Ca3O6Se [R-3]
functional: DFT (LDA)
formation enthalpy: -2.6 eV atom⁻¹

AgPt5Se [P4/mmm]
functional: optB88-vdW
remark: doubtful: it includes the strain energy of another functional's geometry
formation enthalpy: 0.1 eV atom⁻¹

CaGe2Mn2Sc [P-3m1]
functional: DFT-PBEsol
formation enthalpy: -0.4 eV atom⁻¹

AcBiCd2O6 [R3]
functional: DFT-PBEsol
formation enthalpy: -1.6 eV atom⁻¹